HSE06 hybrid DFT predicts that AgS2Sc (space group R-3m) has a computed least direct gap of 2.89 eV.

r2SCAN+rVV10 predicts that K2SnO2 (space group Pbcn) has a computed least direct gap of 2.77 eV.

r2SCAN meta-GGA predicts that S4Zn3 (space group C2/c) has a density of 3.80 g/cm³ and a cohesive energy of 3.04 eV/atom.

a relaxation time of 10 fs in r2SCAN gives AuPS4Zn (space group I-4) (temperature: 300, doping: 19) a peak power factor with electrons at 300 K for 10 fs of 2.2 μW/(cm K²) and a peak power factor with holes at 300 K for 10 fs of 19.8 μW/(cm K²).

r2SCAN meta-GGA predicts that sodium phosphate dibasic (Na2HPO4) (space group Pmn2_1) has an electronic permittivity of 2.09, a lowest optical vibration at Γ of 84 cm⁻¹ and a highest vibration at Γ, with the longitudinal shift of 3125 cm⁻¹.

r2SCAN+D4 predicts that AsO6Sc3 (space group P-3) has a formation energy of -3.22 eV per atom.

r2SCAN, of the electrons alone, at long wavelengths predicts that O4Rb3Ta (space group P2_13) has a birefringence of 0.000 and a refractive index of 1.631.

r2SCAN+rVV10 gives Cd2SnSe4 (space group I-4) a density of 5.55 g/cm³, an energy above competing phases of 13 meV/atom and a cohesive energy of 3.01 eV/atom.

HSE06 hybrid DFT gives ordered K0.5Li0.5ZnAs (space group P-3m1) a computed least direct gap of 1.19 eV.

r2SCAN meta-GGA predicts that Li6SiTl2 (space group Cmmm) has a magnetic moment of 0.00 μB per atom.

r2SCAN meta-GGA gives B2CTi2 (space group P-6m2) a volume of 9.5 Å³ per atom.

r2SCAN, of the electrons alone predicts that B2O6W (space group P-3) has a birefringence of 0.444 and a refractive index of 2.011.